Simulation summary

RuGe<sub>8</sub>Te<sub>2</sub> (P-3m1, trigonal) by r2SCAN with spin-orbit coupling => r2SCAN+SOC band gap 0.00 eV
MgHg4SeS4 (I-4) by r2SCAN with spin-orbit coupling => r2SCAN+SOC band gap 0.48 eV